ωB97X-D3(BJ) run on gaseous c-C4F7⁺, singlet, cation of: heptafluorocyclobutyl radical finished: zero-point energy = 1.189 eV
ωB97X-D3(BJ) run on gaseous GaPhCl2⁻, doublet, anion of: dichloro(phenyl)gallium finished: zero-point energy = 2.522 eV
ωB97X-D3(BJ) run on gaseous TeH(vinyl), name: hydrido(vinyl)tellurium finished: zero-point energy = 1.330 eV, lowest harmonic wavenumber = 126 cm-1, highest harmonic wavenumber = 3239 cm-1
ωB97X-D3(BJ) run on gaseous Ta(NtBu)(NEtMe)3, name: (tert-butylimido)tris(ethylmethylamido)tantalum (TBTEMT) finished: zero-point energy = 12.522 eV
ωB97X-D3(BJ) run on gaseous NbOBr, name: bromooxoniobium finished: zero-point energy = 0.092 eV
ωB97X-D3(BJ) run on gaseous SnCl4(PMe3), name: tetrachloro(trimethylphosphine)tin finished: zero-point energy = 3.287 eV
ωB97X-D3(BJ) run on gaseous Si(tBu)F2⁺, singlet, cation of: (tert-butyl)difluorosilicon finished: zero-point energy = 3.498 eV
ωB97X-D3(BJ) run on gaseous ZrF2(OH)2⁻, doublet, anion of: difluorodihydroxozirconium (remark: the ion is at best metastable) finished: zero-point energy = 0.755 eV, lowest harmonic wavenumber = 81 cm-1, highest harmonic wavenumber = 4007 cm-1
ωB97X-D3(BJ) run on gaseous Nb(NH2)2⁻, triplet, anion of: diamidoniobium finished: zero-point energy = 1.262 eV, lowest harmonic wavenumber = 104 cm-1, highest harmonic wavenumber = 3673 cm-1
ωB97X-D3(BJ) run on gaseous Mo(NtBu)2Me2⁺, doublet, cation of: bis(tert-butylimido)dimethylmolybdenum finished: zero-point energy = 8.809 eV
ωB97X-D3(BJ) run on gaseous InF3⁻, doublet, anion of: indium trifluoride finished: zero-point energy = 0.117 eV
ωB97X-D3(BJ) run on gaseous GeCl2Br2⁺, doublet, cation of: dibromodichlorogermane finished: zero-point energy = 0.135 eV, lowest harmonic wavenumber = 83 cm-1, highest harmonic wavenumber = 539 cm-1
ωB97X-D3(BJ) run on gaseous CoCl2(C2H4)⁺, quintet, cation of: dichloro(ethylene)cobalt (remark: a ground state's spin is unsure) finished: zero-point energy = 1.533 eV
ωB97X-D3(BJ) run on gaseous SiMe2Ph, name: dimethyl(phenyl)silicon finished: zero-point energy = 4.512 eV
ωB97X-D3(BJ) run on gaseous TaCl4(NHtBu), name: (tert-butylamido)tetrachlorotantalum finished: zero-point energy = 3.925 eV
ωB97X-D3(BJ) run on gaseous GaMe(OMe)2, name: dimethoxo(methyl)gallium finished: zero-point energy = 3.265 eV
ωB97X-D3(BJ) run on gaseous Co(C2H4)⁺, triplet, cation of: (ethylene)cobalt finished: zero-point energy = 1.455 eV, lowest harmonic wavenumber = 320 cm-1, highest harmonic wavenumber = 3239 cm-1
ωB97X-D3(BJ) run on gaseous WS3⁺, doublet, cation of: tungsten trisulfide finished: zero-point energy = 0.109 eV
ωB97X-D3(BJ) run on gaseous AsCl⁻, doublet, anion of: arsenic monochloride finished: zero-point energy = 0.021 eV, harmonic wavenumber = 334 cm-1
ωB97X-D3(BJ) run on gaseous Al(vinyl)3⁺, doublet, cation of: trivinylaluminium finished: zero-point energy = 3.386 eV
ωB97X-D3(BJ) run on gaseous Ge(iPr)Cl3, name: trichloro(isopropyl)germane finished: zero-point energy = 2.698 eV
ωB97X-D3(BJ) run on gaseous GeCl3I, name: trichloroiodogermane finished: zero-point energy = 0.143 eV, lowest harmonic wavenumber = 101 cm-1, highest harmonic wavenumber = 469 cm-1
ωB97X-D3(BJ) run on gaseous HfCl3, name: hafnium trichloride finished: zero-point energy = 0.086 eV
ωB97X-D3(BJ) run on gaseous Te(OH)(OEt)⁺, doublet, cation of: ethoxo(hydroxo)tellurium finished: zero-point energy = 2.282 eV